crystal  space group  case  functional  remark  a_iso(⁶⁷Zn) [MHz]  ⁶⁷Zn anisotropic hyperfine constant b (A∥ = a + 2b) [MHz]
wurtzite ZnO  P63mc  Na on Zn's site next to a vacancy of O, charge 0, spin 1/2, about Cs symmetry, nucleus: Zn with 3 O at 1.93 to 1.94 Å, with the most spin, mean of 2 alike  PBEsol on HSE06 geometries  this charge is never the stable one; the isotropic part lacks core polarization  97.9  5.76
sapphire (aluminum oxide)  -  complex of a C-on-Al substitution and a Zn-on-Al substitution, charge +1, spin 1/2, about C1 symmetry, nucleus: Zn with 5 O at 1.93 to 2.14 Å, part of the defect, 1.94 Å from the atom with the most spin  r2SCAN on HSE06 geometries  the isotropic part lacks core polarization  -23.9  6.13